First-principles data

The (010) surface of Ga4N2PAs [Cm] (3.5 Å film) was studied in DFT-PBEsol, where its CBM depth below vacuum equals 3.2 eV.
NiCu2AgAl [Pm] was studied in DFT (r2SCAN), where its net spin moment equals 0.1 μB per atom.
Within PET-OMat-S (machine-learned potential), Cu5AgSn2Sb2 [Pm] is found to have a volume of 18 Å^3/atom.
Within r2SCAN+D3(BJ), ordered InTe0.5Se0.5 [Cm] (remark: doubtful: it relaxed to a cell whose proportions differ from the given one's by over 8%) is found to have an electron effective mass m* of 0.19 m_0.
Within WC, the (110) surface of NbAs2 [C2/m] (9.3 Å film) is found to have a work function Φ of 5.0 eV.
Within r2SCAN+rVV10, Sb substituting for Se (SbSe) (site 1 of 6) in Cd4GeSe6 [Cc] (1-in-24 replacement) (remark: doubtful) is found to have a total spin moment per cell of 0.333 μ_B and a maximum spin magnetic moment on a single atom of 0.087 μ_B.
Within DFT (r2SCAN), Hg substituting for In (HgIn) (site 1 of 2) in YSc3In2N6 [C2] (Hg doping level: 25%) is found to have a length of lattice vector a of 5.656 Å, a cell parameter along the b axis of 9.974 Å, a c lattice constant of 5.598 Å, an average distance from the dopant site to its 6 nearest neighbors of 2.434 Å and a volumetric strain based on volume per atom of 0.876 %.
The (101) face of CeSbTe [P4/nmm] (film thickness 7.8 Å) was studied in PBEsol+SOC, where its net spin moment equals 0.2 μB per atom.
Within hybrid DFT (HSE06), O substituting for N (ON) (site 1 of 2) in In4N2PAs [P1] (1-in-8 replacement) is found to have a substitution energy E_sub of -2.9 eV.
A neutral Al-on-Cu antisite (AlCu) in PtNi2CuAl4 [Pmmm] (32-atom simulation cell) was studied in v2-sregTM, where its DOS within ~0.4 eV of E_F equals 0.293 states/eV per atom.
Ti2RhNiSb2 [R3m] was studied in DFT (r2SCAN) (remark: doubtful: it includes the strain energy of another functional's geometry), where its enthalpy of formation equals -0.7 eV per atom.
Within DFT-PBEsol, Li substituting for Au (LiAu) in Y5Au2Sb [I4/mcm] (1-in-8 replacement) is found to have a DOS within ~0.4 eV of E_F of 0.939 states/eV per atom.
V2CrRh5 [Amm2] was studied in r2SCAN+rVV10 (remark: not the ground state), where its volume equals 13 Å^3/atom.
The (001) face of TaRh2 [Pnma] (film thickness 16.5 Å) was studied in DFT-PBEsol, where its work function Φ equals 4.2 eV.
A neutral Fe vacancy (VFe) (site 5 of 6) in Fe13Ga9 [C2/m] (44-atom simulation cell) was studied in DFT (r2SCAN), where its average outward relaxation of the first-neighbor shell around the defect equals -0.064 Å and its maximum host-atom displacement equals 0.339 Å.
Within hybrid DFT (HSE06), the (110) face of Sc4CoCu3 [P4/mmm] (film thickness 6.7 Å) (remark: doubtful) is found to have a work function Φ of 3.5 eV.